DFT (PBEsol) predicts that orthorhombic BeZn$_4$SeTe$_4$ in Imm2 has a hole effective mass (harmonic mean over directions) of 0.236 m0, a polycrystalline shear modulus in the Voigt-Reuss-Hill approximation of 27.34 GPa, an E$_{VRH}$ of 70.33 GPa, a Poisson's ratio (Hill) of 0.286 and a longitudinal sound velocity v$_l$ (polycrystalline) of 4.042 km/s.

DFT (PBEsol) predicts that MgCdHgS3 in P3m1 has a Debye temperature Θ$_D$ from the average sound velocity of 214.4 K.

SevenNet-0 (machine-learned potential) predicts that monoclinic Sn$_6$S$_5$Te in C2/m (remark: without LO-TO splitting) has a highest phonon wavenumber at q = 0 (without LO–TO splitting) of 216 cm^-1.

r2SCAN meta-GGA gives monoclinic Ni$_2$PtAu$_9$ in C2/m (remark: doubtful) a DOS spin polarization near E$_F$ of -43.25 %, a polycrystalline shear modulus in the Voigt-Reuss-Hill approximation of 26.63 GPa, an E$_{VRH}$ of 75.56 GPa, a maximum site-projected spin moment of 0.980 μ_B, a Poisson's ratio (Hill) of 0.419 and a longitudinal sound velocity v$_l$ (polycrystalline) of 3.294 km/s.